DFT results

r²SCAN run on anatase TiO2 in I41/amd, Cu on Ti's site, net spin 3 μB at charge 0 and 2 μB at charge -1 (remark: the same atoms are lower as another defect; from an extrapolated curve; such barriers missed their lab check, and real ones can be far lower) finished: E_b,n (classical, CC diagram, q = 0 before capture) = 0.63 eV, Marcus-theory energy barrier to electron capture, initial charge 0 = 0.77 eV
HSE run on 4H-silicon carbide, complex of Al at the Si position and a Si vacancy defect, on the hexagonal site of Si and the quasi-cubic site of Si, net spin 3 μB at charge -2 and 2 μB at charge -3 (remark: the spin is unsure; the pair isn't bound at some charges; from an extrapolated curve; such barriers missed their lab check, and real ones can be far lower) finished: E_b,n (classical, CC diagram, q = -2 before capture) = 0.00 eV